Simulation summary

According to ωB97X-D3(BJ), gaseous GeF(hmds) (name: (bis(trimethylsilyl)amido)fluorogermanium) has a Ge–F distance of 1.782 Å, a Ge–N distance of 1.830 Å and a F–Ge–N angle of 98 deg.